According to PET-OMat-S+D3(BJ) (machine-learned potential), trigonal In$_4$Te$_2$SeS (P3m1) has a G$_H$ of 14.24 GPa, a VRH-averaged elastic modulus E of 36.55 GPa, a stiffness matrix element C11 of 57.45 GPa, a stiffness matrix element C12 of 22.19 GPa, a stiffness matrix element C13 of 14.82 GPa and a stiffness matrix element C33 of 40.31 GPa.
According to PBEsol, orthorhombic Nb$_3$V$_2$N$_5$ (niobium vanadium nitride) (Amm2) (+2% (100) biaxial strain) has a theoretical VBM–CBM gap of 0.00 eV.
At the GW (G0W0 from PBEsol) level, monoclinic RuFeS$_4$ (ruthenium iron sulfide) (P2/m) shows a theoretical VBM–CBM gap of 0.64 eV.
According to SevenNet-l3i5 (machine-learned potential), orthorhombic TiPtSi$_2$ (titanium platinum silicide) (Pmn2$_1$) (+1.5% biaxial (001) strain at constant perpendicular cell length) has a strain energy per atom of 5.841 meV atom⁻¹ and an average in-plane stress (σ$_{xx}$ + σ$_{yy}$)/2 (tensile > 0) of 3.975 GPa.